DFT results

HSE06 run on Sr2AgGa (space group P4/mmm), (110) surface, 5.4 Å film (remark: doubtful) finished: DOS near EF (about ±0.2 eV) = 0.296 states/eV per atom
HSE06 run on WSnS2Te2 (space group Cm, no. 8), 2D slab, 1-layer slab finished: theoretical band gap Eg = 0.00 eV
HISS run on ScBr2I (space group C2/m, no. 12) finished: theoretical band gap Eg = 4.15 eV
PBEsol run on Co5PdNi6 (space group Cmmm, no. 65), (010) surface, 5.2-Å-thick slab finished: work function = 4.92 eV
HSE06 run on SrPb2Te3 (space group P-3m1, no. 164), (10-10) surface, 11.9-Å-thick slab finished: mean nearest-neighbour (NN) spacing = 3.078 Å, film thickness (nucleus to nucleus) = 10.84 Å, shortest interatomic distance = 2.927 Å
mBEEF run on CaMg4Ir (space group Pmma, no. 51), neutral iridium-on-magnesium antisite (Ir_Mg) (site 1 of 3), 24-atom simulation cell finished: DOS near EF (about ±0.4 eV) = 0.520 states/eV per atom
HISS run on AuBi2Sb (space group R-3m, no. 166), (10-10) surface, 5.0-Å-thick slab (remark: doubtful: it includes the strain energy of another functional's geometry) finished: specific surface energy = 0.20 J m⁻²
PBEsol run on Pt2BiSbAs2 (space group P21, no. 4) (remark: doubtful) finished: refractive index at a wavelength of 589 nm = 4.838
PBEsol run on Mg2SnGeN4 (space group Pc), Cu substituting for Mg (site 1 of 2), 12.5% Cu finished: cell parameter a = 5.330 Å, cell length b = 5.669 Å, c lattice constant = 8.591 Å, ⟨dNN⟩ (dopant site, 4-fold coordination) = 2.059 Å, ΔV/V (per-atom volumes) = -0.665 %
PET-OMat-S (machine-learned potential) run on Ba2SeH2 (space group P-3m1, no. 164) finished: VRH shear modulus G = 17.76 GPa, E_VRH = 44.71 GPa, elastic constant C11 = 52.06 GPa, elastic constant C12 = 17.91 GPa, elastic constant C13 = 20.85 GPa, elastic constant C33 = 55.25 GPa
r2SCAN+D3(BJ) run on ordered VSe1.75S0.25 (space group P3m1, no. 156) finished: theoretical band gap Eg = 0.00 eV
HSE06 run on NaLi2InF6 (space group R3, no. 146), neutral lithium-on-sodium antisite (Li_Na), 40-atom cell, chemical potentials of the pure elements (remark: doubtful: it includes the strain energy of another functional's geometry) finished: defect formation enthalpy ΔHf = -0.19 eV
vdW-DF-cx run on rock salt indium monoselenide finished: DOS near EF (about ±0.2 eV) = 0.505 states/eV per atom, average vF = 8.366 10⁵ m/s
r2SCAN run on LaPtGaN (space group P4/nmm, no. 129), neutral missing platinum atom (V_Pt), 32-atom cell, chemical potentials of the pure elements finished: defect formation enthalpy ΔHf = 2.36 eV
PBEsol run on ScZr2N3, film with its surfaces parallel to the (10-10) planes, ~11 Å slab cut parallel to {211} of the cubic parent structure, with C occupying the outermost N sites finished: mean nearest-neighbour (NN) spacing = 2.157 Å, thickness excluding van der Waals radii = 9.889 Å, nearest-neighbor distance between a substituted site and the rest of the film = 2.066 Å
vdW-DF-cx run on Hf2ZrVN4 (space group R3m, no. 160), (11-20) surface, 4.7-Å-thick slab finished: work function = 3.00 eV